Computed values

formula & symmetry & case & functional & lowest optical phonon at the zone centre (negative if imaginary) [cm⁻¹] \\
\hline
LiAuO & Cmme & - & DFT (PBEsol) & -40.26 \\
ordered Zn0.5Cd0.5Te & P-4m2 & +1.2% (001) biaxial strain & PET-OMat-S (machine-learned potential) & 43.71 \\
MgI2 & R-3m & -1.6% biaxial strain in the (0001) plane & PBE+D4 & 65.71 \\
half-Heusler MnAuSb & - & in the MnPtSb lattice & MACE-MPA-0 (machine-learned potential) & 137.2 \\